Computed values

1. orthorhombic Mg5Au6Ga (Immm, no. 71): r2SCAN ε′(633 nm) -31, absorptive part ε2 of the complex permittivity for 633 nm light 18